First-principles data

Within DFT-PBEsol, orthorhombic ordered W0.75Mo0.25C (space group Imm2) (remark: without LO-TO splitting) is found to have a maximum zone-center phonon frequency (no LO-TO splitting) of 753 cm⁻¹.
BiSb3Se4Te2 (space group Cm) was studied in PET-OMat-S+D3(BJ) (machine-learned potential) (remark: without LO-TO splitting), where its maximum zone-center phonon frequency (no LO-TO splitting) equals 180 cm⁻¹.
tetragonal ordered W0.5Mo0.5Al (space group P4mm) was studied in PET-OMAD-S (machine-learned potential) (remark: without LO-TO splitting), where its maximum zone-center phonon frequency (no LO-TO splitting) equals 358 cm⁻¹.
Within PET-OMat-S+D3(BJ) (machine-learned potential), monoclinic AgCrO3F (space group C2/m) (remark: without LO-TO splitting) is found to have a maximum zone-center phonon frequency (no LO-TO splitting) of 956 cm⁻¹.
Within DFT-PBEsol, HfTi2O (space group Cmmm) (remark: without LO-TO splitting) is found to have a maximum zone-center phonon frequency (no LO-TO splitting) of 553 cm⁻¹.
monoclinic Y2Cr2CSi2 (space group C2/m) was studied in DFT-PBEsol (remark: without LO-TO splitting), where its maximum zone-center phonon frequency (no LO-TO splitting) equals 678 cm⁻¹.
AgCu9 (space group Pmmm) was studied in EAM (force field) (remark: without LO-TO splitting), where its maximum zone-center phonon frequency (no LO-TO splitting) equals 257 cm⁻¹.
Within MACE-MPA-0 (machine-learned potential), monoclinic Ca2O2Cl3 (space group C2/m) (remark: doubtful: it relaxed to a cell whose proportions differ from the given one's by over 8%; without LO-TO splitting) is found to have a maximum zone-center phonon frequency (no LO-TO splitting) of 1083 cm⁻¹.
Within vdW-DF-cx, Pd2Zn3Al2 (space group C2/m) (remark: without LO-TO splitting) is found to have a maximum zone-center phonon frequency (no LO-TO splitting) of 364 cm⁻¹.
Within DFT-PBEsol, IrRhPd (space group P-3m1) (remark: without LO-TO splitting) is found to have a maximum zone-center phonon frequency (no LO-TO splitting) of 239 cm⁻¹.
tetragonal IrNiCu2 (space group P4mm) was studied in DFT-PBEsol (remark: without LO-TO splitting), where its maximum zone-center phonon frequency (no LO-TO splitting) equals 270 cm⁻¹.
monoclinic Ca3Hf2TaN6 (space group C2/m) was studied in DFT-PBEsol (remark: without LO-TO splitting), where its maximum zone-center phonon frequency (no LO-TO splitting) equals 620 cm⁻¹.
tetragonal MgPt5Pd2 (space group I4/mmm) was studied in SevenNet-0 (machine-learned potential) (remark: without LO-TO splitting), where its maximum zone-center phonon frequency (no LO-TO splitting) equals 229 cm⁻¹.
Within DFT-PBEsol, Ta4WMn5 (space group P4/mmm) (remark: without LO-TO splitting) is found to have a maximum zone-center phonon frequency (no LO-TO splitting) of 289 cm⁻¹.
Within DFT-PBEsol, trigonal InZnVF6 (space group P312) (remark: without LO-TO splitting) is found to have a maximum zone-center phonon frequency (no LO-TO splitting) of 486 cm⁻¹.
Within PET-MAD-S 1.6 (machine-learned potential), monoclinic Sr2Ag2In (space group C2/c) (remark: without LO-TO splitting) is found to have a maximum zone-center phonon frequency (no LO-TO splitting) of 130 cm⁻¹.
monoclinic Ru4NiSi5 (space group C2/m) was studied in PET-OMat-S (machine-learned potential) (remark: without LO-TO splitting), where its maximum zone-center phonon frequency (no LO-TO splitting) equals 342 cm⁻¹.
Within DFT-PBEsol, tetragonal HfTiSi (space group P4/nmm) (remark: without LO-TO splitting) is found to have a maximum zone-center phonon frequency (no LO-TO splitting) of 366 cm⁻¹.
Within DFT-PBEsol, orthorhombic Cs2RbI3 (space group Immm) (remark: without LO-TO splitting) is found to have a maximum zone-center phonon frequency (no LO-TO splitting) of 71 cm⁻¹.
trigonal WCoNi2Si5 (space group P3m1) was studied in MACE-MPA-0 (machine-learned potential) (remark: without LO-TO splitting), where its maximum zone-center phonon frequency (no LO-TO splitting) equals 343 cm⁻¹.
trigonal CsMnVCl6 (space group P312) was studied in DFT-PBEsol (remark: without LO-TO splitting), where its maximum zone-center phonon frequency (no LO-TO splitting) equals 317 cm⁻¹.
Within PET-MAD-S 1.6 (machine-learned potential), tetragonal Mg2Rh3In (space group P4/mmm) (remark: without LO-TO splitting) is found to have a maximum zone-center phonon frequency (no LO-TO splitting) of 328 cm⁻¹.
Within MACE-MPA-0 (machine-learned potential), orthorhombic Zr2Zn3 (space group Cmcm) (remark: without LO-TO splitting) is found to have a maximum zone-center phonon frequency (no LO-TO splitting) of 230 cm⁻¹.
Within DFT-PBEsol, cubic Sr2InSn (space group Fm-3m) (remark: without LO-TO splitting) is found to have a maximum zone-center phonon frequency (no LO-TO splitting) of 116 cm⁻¹.